{"compound": "bare Co(0001)", "system": "surface Co atom (bonded to 9 Co, and to W of the adsorbate; 0.1 Å below the adsorbate-free surface's top heavy atom) beside intact adsorbed WCl5, coverage 1.19 per nm²", "method": "r2SCAN on r2SCAN+rVV10 geometries", "Bader charge on Co in the ground state [e]": -0.09, "Q_Bader of Co (final state, incl. core-hole charge) [e]": -0.16, "Co local magnetic moment (spin part, ground state) [μB]": 1.57, "spin moment on the cobalt atom in the core-hole final state [μB]": 0.27}
{"compound": "α-BeO", "system": "As at an interstitial site, charge +3", "method": "DFT-PBEsol", "on-site force constant of As along the softest direction [eV/Å²]": 25.9, "As self-force constant in the principal direction of intermediate stiffness [eV/Å²]": 26.3, "on-site force constant of As along the stiffest direction [eV/Å²]": 34.9}
{"compound": "a-InZnO (In:Zn = 1:3)", "system": "O atom (bonded to 2 In and 2 Zn; 3.52 Å from the defect) at interstitial H (charge +1; as a hydroxyl; nearest metals Zn at 2.2 Å, Zn at 2.5 Å, In at 2.7 Å, In at 2.8 Å and Zn at 2.8 Å)", "method": "DFT-r2SCAN", "remark": "not checked against measurements; a learned potential made the glass; without the cell's charged background, about 0.2 eV higher per unit of positive charge; with the core hole its sign may differ", "initial-state O 1s core-level binding energy shift relative to the O average in the defect-free film [eV]": 0.04, "O 1s BE shift (initial state only, same atom, defective minus pristine) [eV]": 0.10}
{"compound": "wurtzite AlN", "space_group": "P6₃mc, no. 186", "system": "Ca-vacancy pair (Ca(Al)–V(N)), charge -1, spin 1/2, about C1 symmetry, nucleus: N with 4 Al at 1.91 to 1.92 Å and 1 Ca at 2.95 Å, 1.92 Å from the atom with the most spin", "method": "DFT-HSE06", "p contribution to the site's PAW-sphere spin magnetisation [electrons]": 0.025}
{"compound": "bond-switch-generated a-SiO₂ of normal density", "system": "one Xe atom, at one cell's lowest site, centred 3.67 Å from the nearest atom of the undisturbed glass, closest contact Xe to O 3.69 Å", "method": "rev-vdW-DF2 on r2SCAN+rVV10 geometries", "remark": "not checked against measurements; the glass is a bond-switching model", "solution energy (relative to the free gas, negative if bound) [eV]": -0.38}
{"compound": "PtAl2", "space_group": "Fm-3m", "system": "fluorite-type structure, in tension along [110], other stresses relaxed", "method": "DFT-PBEsol", "remark": "past the first instability in r2SCAN", "true tensile stress at 17.5% strain [GPa]": 22.8}
{"compound": "reaction Al(C2H5)2(EtCp)* → Al(C2H5)(EtCp)* + C2H5* on Al-terminated Ni2Al3(10-11)", "method": "RPBE//rev-vdW-DF2", "apparent activation energy relative to the gas-phase reactant [eV]": 0.35}
{"compound": "bare Ir(111)", "system": "Cl atom (bonded to W, and to Ir of the surface; one of 4 alike) of intact adsorbed WCl6, coverage 0.98 per nm²", "method": "RPBE ΔSCF on r2SCAN+rVV10 geometries", "remark": "not checked against measurements; at best metastable, as a reacted form is lower", "Cl 2p3/2 BE shift (after adding the work function of the surface without adsorbates, reference: Cl attached to W in WCl₆ vapor) [eV]": -1.99}
{"compound": "one calcium atom on an unsupported 1H-phase MoTe₂ monolayer with one tellurium vacancy on the upper side", "method": "RPBE on r2SCAN+rVV10 geometries", "remark": "not checked against measurements; assumes that the spin changes freely", "energy barrier for penetration through the sheet from above, measured from the landing site [eV]": 3.94, "penetration barrier from below, relative to the landing site [eV]": 2.02}
{"compound": "ZB GaAs", "system": "N-vacancy pair (N(As)–V(As)), charge +3, Cs symmetry, local vibrational mode: the 2nd highest of 3", "method": "PBEsol at r2SCAN's lattice", "harmonic wavenumber for a supercell of 64 lattice sites with single-k-point sampling [cm^-1]": 443}
{"compound": "a-InGaO (In:Ga = 3:1)", "system": "In atom (neighbours O at 2.11, 2.14, 2.20, 2.21 and 2.39 Å; H at 1.85 Å; nearest metal Ga at 3.23 Å; 1.85 Å from the defect) at an O vacancy holding two H (charge 0; as two H on metals; the missing O was bonded to 3 In and 1 Ga; nearest metals Ga at 2.1 Å, In at 2.2 Å, In at 2.2 Å, In at 2.3 Å and In at 3.6 Å)", "method": "LAK ΔSCF on r2SCAN geometries", "remark": "not checked against measurements; a learned potential made the glass", "In 3d core-level binding energy shift relative to the In average in the defect-free film [eV]": -0.36}
{"compound": "unsupported (100) thin film of I41/amd anatase TiO₂ with a thickness of 8 metal-atom layers", "system": "2×1 cell, with 4 NH3 taken up on each face per 72 Å² cell", "method": "one-shot HSE06 on r2SCAN+rVV10 orbitals and geometries", "remark": "not checked against measurements; these methods wrongly put other TiO2 phases below rutile", "E − E(bulk P42/mnm rutile + free NH₃) at 0 K [meV per cation]": -49.6, "relative energy of the corresponding bulk phase (bulk rutile, P42/mnm, taken as zero) [meV per cation]": -90.5}
{"compound": "InGaZnO₄ with an amorphous structure", "system": "In atom (bonded to 6 O; 3.29 Å from the defect) at an O vacancy with one H 2.4 Å away (charge -1; as H on metal; the missing O was bonded to 3 In and 1 Ga; the metals nearest to the vacant site are Ga at 1.4 Å, In at 1.9 Å, In at 2.1 Å, In at 2.5 Å and Ga at 3.4 Å)", "method": "LAK on r2SCAN geometries", "remark": "such values missed their lab check, which had only other elements; a learned potential made the glass; it may ionize in a larger cell; metals trap two of the electrons, and in HSE06 such forms are almost never as stable as charge +1", "¹¹⁵In quadrupole coupling C_Q (eQV_zz/h) [MHz]": 234}
{"compound": "Si₄O₅N₂ film on the Si(001) substrate", "system": "Si atom (bonded to 2 O at 1.66 to 1.75 Å, 1 N at 1.72 Å and 1 Si at 2.58 Å; 1.8 Å from the defect's centre; 1.3 Å into the amorphous Si4O5N2 from the interface) at an N vacancy (charge +1; 0.4 Å into the amorphous Si4O5N2 from the interface) in a stack", "method": "DFT-HSE06", "remark": "one small model of the interface; atoms move off their sites", "ground-state intrinsic atomic orbital (IAO) charge on the silicon atom [e]": 1.28}
{"compound": "a-InZnO (In:Zn = 5:1)", "system": "O atom (bonded to 4 In; 2.77 Å from the defect) at interstitial H (charge -1; as H on metal; nearest metals In at 1.8 Å, In at 1.9 Å, In at 3.0 Å, In at 3.5 Å and Zn at 3.6 Å)", "method": "LAK on r2SCAN geometries", "remark": "such values missed their lab check; a learned potential made the glass; usually not the lowest form at this charge", "¹⁷O C_Q [MHz]": 1.46}
{"compound": "reaction Ni(Me-amd)2* → Ni(Me-amd)* + Me-amd* on Al/Ni-terminated NiAl(110) precovered with 7.3 CH3 per nm²", "system": "1.64 nm² cell, Me-amd: N,N'-dimethylacetamidinate", "method": "RPBE//rev-vdW-DF2", "remark": "it binds differently on the clean surface; the top lies below the separated reactants or products", "change in transition-state energy from the clean surface, with both energies relative to the gas [eV]": 2.97}